(110) tetragonal MoGeSi surface [I4mm, no. 107], film thickness 11.5 Å
functional: DFT-PBEsol
surface energy: 2.2 J/m²

GeBi2S2Te2 [R-3m], (10-11) surface, 3.5 Å film
functional: DFT-PBE
surface energy: 0.2 J/m²

(001) tetragonal MnFe2 surface [I4/mmm, no. 139], film thickness 21.1 Å
functional: MACE-MPA-0 (machine-learned potential)
surface energy: 2.7 J/m²

Sc2TiSiO7 [Cm], (010) surface, 13.0 Å film
functional: DFT-PBEsol
surface energy: 1.3 J/m²

(10-10) stage-1 LiC6 surface, film thickness 11.2 Å
functional: MACE-MPA-0 (machine-learned potential)
surface energy: 3.7 J/m²

(001) tetragonal Zr2HfN3 surface [I4/mmm, no. 139], film thickness 20.4 Å
functional: PET-OMat-S (machine-learned potential)
surface energy: 1.3 J/m²

TaC [P63/mmc], (11-20) surface, 7.4 Å film
functional: PET-MAD-S 1.6 (machine-learned potential)
surface energy: 2.7 J/m²
lab value: TaC (phase not stated): mean surface energy 1.29 J/m² (1373 K)

(110) tetragonal MoB surface, film thickness 6.6 Å
functional: DFT-PBEsol
remark: doubtful: it includes the strain energy of another functional's geometry
surface energy: 3.0 J/m²

(110) tetragonal Al3Rh surface [P4/mmm, no. 123], film thickness 8.1 Å
functional: DFT-r2SCAN
remark: doubtful: it includes the strain energy of another functional's geometry
surface energy: 1.7 J/m²

(11-20) rhombohedral Mg2PBr surface [R3m, no. 160], film thickness 16.9 Å
functional: PET-MAD-S 1.6 (machine-learned potential)
surface energy: 0.4 J/m²

(001) monoclinic Co3Se4 surface, film thickness 5.3 Å
functional: DFT (LDA)
surface energy: 1.1 J/m²

ZnSnSb2 [P-4m2], (001) surface, 18.8 Å film
functional: DFT-PBEsol
surface energy: 0.2 J/m²